Calculated properties

DFT-r2SCAN run on Ru_i in amorphous Zn2SiO4, q = +3, midgap Fermi level, mean over the most stable site in each supercell (remark: not checked against measurements; a learned potential made the glass) finished: heat of solution relative to bulk Ru = 2.38 eV, E_sol vs. isolated Ru atom = -3.90 eV
r2SCAN+rVV10 run on amorphous Si3N4, one Ar atom, at one cell's lowest site, centred 2.66 Å from the nearest atom of the undisturbed glass, closest contact Ar to N 2.79 Å (remark: not checked against measurements; a learned potential made the glass) finished: dissolution energy (referenced to the free gas, negative if favorable) = 0.96 eV, zero-point energy (ZPE) contribution to the energy of solution = 0.04 eV